{"compound": "isolated neutral Zn–As atom pair", "system": "lowest electronic state found, positive if the As end is positive", "method": "scalar-relativistic r2SCAN", "permanent dipole moment (PDM) at R = 2 Å [D]": -2.96, "permanent dipole moment (PDM) at R = 2.2 Å [D]": -0.08, "permanent dipole moment (PDM) at R = 2.4 Å [D]": -0.34}
{"compound": "gaseous MoH(O)(SiH3O)I2", "method": "ωB97X-D3(BJ)", "permanent dipole moment [D]": 2.23}
{"compound": "gaseous MnI2", "method": "PBE0-D3(BJ)", "total dipole moment [D]": 0.01, "HOMO eigenvalue [eV]": -7.57, "theoretical HOMO–LUMO gap [eV]": 4.65, "zero-point vibrational energy (ZPVE) [kJ mol⁻¹]": 3.5, "absolute entropy at 298 K (standard state) [J/(mol K)]": 326, "harmonic wavenumber of the strongest infrared band [1/cm]": 338}
{"compound": "gaseous Nb(CH3)2Cl3", "method": "ωB97X-D3(BJ)", "permanent dipole moment [D]": 1.33}
{"compound": "gaseous Mg(SH)2", "method": "PBE0-D3(BJ)", "total dipole moment [D]": 0.77, "HOMO eigenvalue [eV]": -7.31, "theoretical HOMO–LUMO gap [eV]": 5.76, "zero-point vibrational energy (ZPVE) [kJ mol⁻¹]": 45.4, "absolute entropy at 298 K (standard state) [J/(mol K)]": 321, "harmonic wavenumber of the strongest infrared band [1/cm]": 569}
{"compound": "gaseous MgCl(NMe2)", "method": "PBE0-D3(BJ)", "total dipole moment [D]": 1.82, "HOMO eigenvalue [eV]": -5.75, "theoretical HOMO–LUMO gap [eV]": 4.41, "zero-point vibrational energy (ZPVE) [kJ mol⁻¹]": 215.9, "absolute entropy at 298 K (standard state) [J/(mol K)]": 352, "harmonic wavenumber of the strongest infrared band [1/cm]": 2944}
{"compound": "isolated neutral C–La atom pair", "system": "lowest electronic state found, positive if the La end is positive", "method": "scalar-relativistic r2SCAN", "permanent dipole moment (PDM) at R = 0.15 Å [D]": 2.72, "permanent dipole moment (PDM) at R = 0.2 Å [D]": 2.53, "permanent dipole moment (PDM) at R = 0.25 Å [D]": 2.15, "permanent dipole moment (PDM) at R = 0.3 Å [D]": 4.97, "permanent dipole moment (PDM) at R = 0.35 Å [D]": 4.14, "permanent dipole moment (PDM) at R = 0.4 Å [D]": 0.30}
{"compound": "gaseous BFCl", "system": "name: chlorofluoroboron", "method": "ωB97M-V without VV10//ωB97X-D3(BJ)", "total dipole moment [D]": 0.17}
{"compound": "gaseous SiMe3(OEt)", "method": "PBE0-D3(BJ)", "total dipole moment [D]": 0.94, "HOMO eigenvalue [eV]": -7.56, "theoretical HOMO–LUMO gap [eV]": 7.32, "zero-point vibrational energy (ZPVE) [kJ mol⁻¹]": 476.3, "absolute entropy at 298 K (standard state) [J/(mol K)]": 431, "harmonic wavenumber of the strongest infrared band [1/cm]": 1157}
{"compound": "an isolated pair of neutral Ni and Sr atoms", "system": "lowest electronic state found, positive if the Sr end is positive", "method": "scalar-relativistic r2SCAN", "permanent dipole moment (PDM) at R = 0.6 Å [D]": 2.24, "permanent dipole moment (PDM) at R = 0.7 Å [D]": 1.12, "permanent dipole moment (PDM) at R = 0.8 Å [D]": 1.90, "permanent dipole moment (PDM) at R = 0.9 Å [D]": 3.01, "permanent dipole moment (PDM) at R = 1 Å [D]": 3.75, "permanent dipole moment (PDM) at R = 1.1 Å [D]": 4.19}
{"compound": "gaseous SiI", "method": "PBE0-D3(BJ)", "total dipole moment [D]": 0.59, "HOMO eigenvalue [eV]": -5.28, "theoretical HOMO–LUMO gap [eV]": 2.04, "zero-point vibrational energy (ZPVE) [kJ mol⁻¹]": 2.2, "absolute entropy at 298 K (standard state) [J/(mol K)]": 253, "harmonic wavenumber of the strongest infrared band [1/cm]": 361}
{"compound": "gaseous SbH2(SMe)", "method": "PBE0-D3(BJ)", "total dipole moment [D]": 1.35, "HOMO eigenvalue [eV]": -6.81, "theoretical HOMO–LUMO gap [eV]": 5.71, "zero-point vibrational energy (ZPVE) [kJ mol⁻¹]": 138.0, "absolute entropy at 298 K (standard state) [J/(mol K)]": 325, "harmonic wavenumber of the strongest infrared band [1/cm]": 1928}